Simulation summary

Crystal, System, Method, Remark, Quadrupole coupling C_Q of ¹⁷O [MHz], Field-gradient asymmetry η
a-InGaZnO4 model prepared by cooling at 3 K/ps, "O atom (bonded to 1 In and 3 Zn; 2.89 Å from the defect) at an O vacancy holding one H (charge -1; as H on metal; the missing O was bonded to 1 Ga and 3 Zn; nearest metals Zn at 2.0 Å, Ga at 2.0 Å, In at 2.1 Å, Zn at 2.8 Å and Ga at 2.9 Å)", r2SCAN, "such values missed their lab check; a learned potential made the glass; metals trap two of the electrons, and in HSE06 such forms are almost never as stable as charge +1", 1.39, 0.58